Computed values

When an O atom (bonded to 1 Ga and 2 Zn at 1.78 to 2.02 Å) in low-density amorphous InGaZnO4 (5.24 g/cm³) (undefected host, quenched structure no. 8) is calculated with HSE06 on r²SCAN geometries (remark: such values missed their lab check; a learned potential made the glass), the ¹⁷O C_Q is 3.97 MHz.